## GeN$_2$OSi in P2$_1$, +1% (100) biaxial strain
PBEsol results
remark: doubtful
direction-averaged hole mass m$_h$ (harmonic mean): 5.939 m_0

## ordered Ga$_{0.25}$Al$_{0.75}$N in Cm, -1% (001) biaxial strain
PBE+D3 results
direction-averaged hole mass m$_h$ (harmonic mean): 0.674 m_0
strain-induced change in total energy: 2.692 meV per atom
average in-plane stress (tensile positive): -4.009 GPa

## CdSeTeZn in P3m1, +0.75% (11$\bar{2}$0) biaxial strain
LDA results
direction-averaged hole mass m$_h$ (harmonic mean): 0.181 m_0
strain-induced change in total energy: 0.837 meV per atom
average in-plane stress (tensile positive): 0.641 GPa

## Ba3WO6 in R-3, +0.8% biaxial strain in the (0001) plane
PBEsol results
remark: doubtful
direction-averaged hole mass m$_h$ (harmonic mean): 4.108 m_0